Calculated properties

- NiAl in Pm-3m, K on Ni's site, rich limits set by the pure elements or spontaneous vacancies, ignoring other compounds: PBEsol on r2SCAN geometries (remark: not checked against measurements; may not be converged with the cell's size) solution energy (Ni-rich, K from bulk K) 6.58 eV, solution energy (Al-rich, K from bulk K) 5.46 eV
- a-GeSe, reaction Ge-Ge + NH3 → Ge-NH2 + H-Ge of one molecule with one Ge-Ge bond, at one 2.5 Å bond picked for a low transition state, with the attacked Ge bonded to 4 Ge, and the leaving Ge to 3 Se and 1 Ge at angles of 92°, 93° and 148° to the bond: r2SCAN on r2SCAN+rVV10 geometries (remark: barely checked against measurements; a learned potential made the glass; probably about 0.2 eV too low, to judge by coupled cluster on molecules; a higher saddle may lie on the way) transition-state energy (relative to the free gas and the empty glass) 1.61 eV, activation barrier (from the molecule's lowest state beside the bond) 0.88 eV
- cleavage of AlI₃* into AlI₂* and I* on the Al/Cu-terminated (101) surface of θ-phase CuAl₂: r2SCAN+rVV10//rev-vdW-DF2 (remark: the same calculation in rev-vdW-DF2 missed its lab check; the top lies below the separated reactants or products) activation barrier from the adsorbed reactant -0.01 eV, energy of the transition state relative to the gas-phase reactant -2.16 eV
- the gas-phase ligand exchange MoO2Br2 + TiCl4 → MoO2BrCl + TiBrCl3: transition-state theory with Eckart tunneling on r2SCAN-D4//ωB97X-D3(BJ) (remark: not checked against measurements; a lower saddle may exist) log10 of the rate constant in cm³ molecule⁻¹ s⁻¹ (100 °C, high-pressure limit) -20.0, log10 of the rate constant in cm³ molecule⁻¹ s⁻¹ (200 °C, high-pressure limit) -19.1, log10 of the rate constant in cm³ molecule⁻¹ s⁻¹ (300 °C, high-pressure limit) -18.5, log10 of the rate constant in cm³ molecule⁻¹ s⁻¹ (400 °C, high-pressure limit) -18.0